Calculated properties

ordered In2.5Ga0.5S4 (I-4), neutral vacant S site (Va_S) (next to 1 Ga and 3 In), supercell size: 28 atoms by v2-sregTM -> density of states N(E) averaged over approximately E_F ± 0.4 eV 0.170 states/eV per atom
Ir3Co (R-3m), (11-20) surface, 8.0 Å film by HSE (remark: doubtful) -> work function Φ 4.5 eV
Ti2VMo2 (R-3m) by HSE (remark: doubtful: it includes the strain energy of another functional's geometry) -> formation energy 0.0 eV atom⁻¹
CaCrF5 (C2/c) by HSE -> calculated band gap 4.6 eV
ordered Ba0.5Sr0.5PbO2 (Cmmm) by r²SCAN (remark: doubtful) -> hole effective mass m_h* harmonically averaged over directions 0.180 m_e
RuIrCu2Al8 (P422), substitutional Ag impurity at the Cu site (Ag_Cu) (next to 8 Al and 2 Ru), 1 in every 8 substituted by SevenNet-0 (machine-learned potential) -> substitution energy E_sub 0.6 eV
CsK2Br3 (P-3m1), neutral vacant Cs site (Va_Cs), supercell size: 24 atoms by r²SCAN -> calculated max. energy gap near E_F 5.030 eV, calculated HOMO-LUMO energy gap ΔE_HL 0.000 eV
Fe2AlGe (P4/mmm), substitutional Ru impurity at the Fe site (Ru_Fe), 1 in every 16 substituted by r²SCAN (remark: doubtful: the cells may be in different spin or electronic states, so their differences needn't come from the stated change) -> density of states N(E) averaged over approximately E_F ± 0.4 eV 0.735 states/eV per atom, spin polarization around the Fermi energy -9.33 %, net magnetic moment of the simulation cell (spin only) 0.805 μB, highest spin moment of any atom 1.473 μB
Mg2ZnSn5O8 (Pmm2), substitutional Li impurity at the Mg site (Li_Mg) (site 2 of 2), 1 in every 4 substituted by r²SCAN (remark: doubtful: it includes the strain energy of another functional's geometry) -> substitution energy E_sub 1.0 eV
PtSeTe (C2/m) by HISS -> density of states N(E) averaged over approximately E_F ± 0.4 eV 0.225 states/eV per atom
VSn2O6 (C2/m) by LDA -> highest spin moment of any atom 1.113 μB
UWB4 (Cmmm) by PET-OMat-S (machine-learned potential) -> formation energy -0.5 eV atom⁻¹
InGa4Sb5 (I-4), (100) surface, 19.6 Å film by GGA-PBEsol -> ionisation energy 4.7 eV
Au6AgSn (P-6m2) by vdW-DF2 -> density of states N(E) averaged over approximately E_F ± 0.4 eV 0.266 states/eV per atom
ordered Hg0.2Zn0.8Se0.2Te0.8 (R3m), (11-20) surface, 8.6 Å slab by HISS -> E_vac − E_CBM 3.5 eV
Zr2N2Se (P63/mmc), (10-11) surface, 6.1 Å film by HSE -> calculated band gap 1.7 eV